Computed values

| crystal | symmetry | theory | shear modulus [GPa] | Young's modulus [GPa] |
|---|---|---|---|---|
| NbHg₃Mg₈Te₁₂ | P1 | r2SCAN+rVV10 | 10 | 28 |
| RhGaBa₂Se₅ | P1̄ | r²SCAN | 19 | 48 |
| Zn₂₄Cd₈OTe₃₁ | R3m | r²SCAN | 21 | 56 |
| RbTi3TaSi6As2 | Amm2 | r²SCAN | 58 | 144 |
| La2HfN3 | C2/m | r²SCAN | 92 | 232 |
| ScBiTeO₆ | P3̄1c | r²SCAN | 65 | 168 |
| Ti₄Cs₁₈O₁₇ | P2₁/c | r²SCAN | 9 | 23 |
| wilhelmkleinite (ZnFe₂As₂O₁₀H₂) | - | r2SCAN+U | 51 | 130 |
| VCaNaO₄ | Cmcm | r²SCAN | 38 | 97 |
| dimolybdenum trioxide (Mo₂O₃) | Pbca | r2SCAN+U | 64 | 173 |
| LuO(OH) | P21/m | r²SCAN | 68 | 172 |
| Ca₂Ge₇O₁₆ | P4̄b2 | r²SCAN | 35 | 97 |
| lanthanum sulfochloride (LaSCl) | R3̄m | r2SCAN+rVV10 | 11 | 29 |
| AlIr₃Fe₄ | Immm | r²SCAN | 109 | 281 |
| Y3WO7 | Cmcm | r2SCAN+U | 69 | 183 |
| Ti10Ge3Si3 | P-62m | r²SCAN | 96 | 235 |
| BaCaGe | Pnma | r²SCAN | 20 | 49 |
| BiNbZr | I4/mmm | r2SCAN+rVV10 | 30 | 84 |
| Ti₁₅AlGdGe₁₅O₄₈ | R3 | r2SCAN+U+rVV10 | 31 | 78 |
| W7N8 | Cmmm | r²SCAN | 188 | 475 |
| MgScReN4 | Imma | r²SCAN | 102 | 257 |
| MgBaGeO₄ | P6₃ | r²SCAN | 32 | 82 |
| CoGeTeO₆ | P4₂nm | r2SCAN+U | 108 | 275 |
| GaY₅Te₅ | C2/m | r2SCAN+rVV10 | 33 | 80 |